DFT results

- loss of one H atom from adsorbed CH₃C(CH)CH to the Al/Sc-terminated Al₃Sc(111) surface, leaving CH₃C(C)CH* and H*: rev-vdW-DF2 (remark: not checked against measurements) reaction energy at infinite separation of the adsorbed species 0.48 eV
- amorphous InGaZnO₄ capped with amorphous Al₂O₃, added F atom (bonded to 2 Al at 1.76 to 1.98 Å with an angle of 113°; 4.2 Å into the amorphous Al2O3 from the interface) at an O vacancy with added 2 F (charge 0; 5.6 Å into the amorphous Al2O3 from the interface) in a stack: DFT-HSE06 (remark: one small model of the interface) ground-state F partial charge from intrinsic atomic orbitals -0.49 e
- amorphous In-Zn oxide (In:Zn = 1:5), O atom (bonded to 4 Zn; 3.27 Å from the defect) at interstitial H (charge -1; as H on metal; nearest metals Zn at 1.6 Å, In at 2.1 Å, Zn at 2.6 Å, Zn at 3.2 Å and Zn at 3.2 Å): DFT-r2SCAN (remark: such values missed their lab check; a learned potential made the glass; usually not the lowest form at this charge) ¹⁷O quadrupole coupling C_Q (eQV_zz/h) -2.30 MHz, asymmetry ηQ of the quadrupole coupling tensor 0.83
- fluorinated beta-Ga₂O₃(010), 11.6 F/nm², ligand transfer F* + Ga(CH3)3 → CH3* + GaF(CH3)2, which hands CH3 to a top Ga atom (originally bonded to 3 F and 2 O), 1.37 nm² surface cell: ωB97M-V//r2SCAN+rVV10 (remark: not checked against measurements; a ligand has nearly transferred in the adsorbed state; the surface is metastable, as it has a lower form) adsorption energy before reaction (negative if bound) -1.28 eV
- As dangling bond (backed by two Ga and one As) with added H near the interface of Al2O3 on As-terminated GaAs(001), interface 2: GaAs(001)/Al₂O₃, lower GaAs face, As termination, 1.2 Å into GaAs: HISS (remark: one site in one model; shallow levels aren't counted; a lower structure may be missing) equilibrium defect charge state across the full band gap of GaAs 0.00 e
- individual B adatom on the bare Ta-terminated (0001) face of θ-phase TaN: rev-vdW-DF2 nearest-neighbour distance to Ta at the saddle point for the most facile hop 2.13 Å, saddle-point height over the outermost atom of the clean surface, lowest-energy hopping path 1.43 Å, Bader charge at the transition state for the most favourable hop -0.95 e, absolute Hirshfeld spin moment of the adatom at the saddle point of the easiest hop 0.00 μ_B
- alpha-quartz SiO2 [P3221], Hg on Si's site, net spin 1 μB at charge -1 and 0 μB at charge -2, in a metastable form at charge -2: HISS (remark: this method missed its lab check) (2-/-) thermodynamic transition level above the valence band edge 4.46 eV, (2-/-) thermodynamic transition level below the conduction band edge 4.52 eV
- B19 MoRh, monocrystalline with (110) top facet, current flow along [001], zero surface specularity: PBEsol + a Boltzmann size-effect model (remark: not checked against measurements; its bulk resistivity comes from a calculation that missed its lab check; the lattice has imaginary phonons at 295 K in one or more functionals) resistivity of a 5 nm wide square wire at 295 K 25.5 μΩ-cm, resistivity of a 10 nm wide square wire at 295 K 18.0 μΩ-cm, resistivity of a 20 nm wide square wire at 295 K 14.4 μΩ-cm
- W at the Σ9 (221)[1-10] symmetric tilt grain boundary in bcc Mo, substituting for Mo 3.2 Å from the boundary plane, one solute atom per 0.89 nm²: DFT-r2SCAN (remark: this method missed its lab check) E_seg vs. substitutional solute in bulk Mo (E_seg < 0: segregation favored) 0.04 eV
- scandium-doped wurtzite AlN (8.33% of cation sites), (0001) film, biaxial strain ε = +1%, one Al₄₄Sc₄N₄₈ quasirandom cell, no domain walls: DFT-r2SCAN (remark: not checked against measurements) d33,f (clamped film, out-of-plane) 6.34 pm/V
- initially bare NiAl(110), after adsorbing 8.7 O per nm², 0.92 nm² cell: r2SCAN+rVV10 (remark: a rebuilt layer, which a real surface needn't reach; r2SCAN+rVV10's magnetism here may be an artefact) mean Bader charge before the modification, lifted surface Al bonded to 3 O of the added atoms 1.76 e, ⟨q_Bader⟩ after modification, lifted surface Al bonded to 3 added O 2.46 e, avg. Al–Ni backbond length, pre-modification (only bonds left intact, raised surface Al with 3 added O attached) 2.482 Å, avg. Al–Ni backbond length, post-modification (intact bonds only, raised surface Al with 3 added O attached) 2.589 Å
- polar orthorhombic (Pca2_1) ZrO₂, Ga on 3.12% of cation sites, Sc on 3.12% of cation sites, compensating O vacancies on 1.56% of O sites, cell relaxed to zero stress, single Zr₃₀GaScO₆₃ SQS, all units switched together via the tetragonal structure: DFT-PBEsol (remark: not checked against measurements) polarization reversal barrier 37.9 meV per formula unit, energy offset of the reversed-polarization state from the starting state, without dopant migration 29.7 meV per formula unit, half of the polarisation reversal 2P_s along the c-axis 48.0 μC/cm²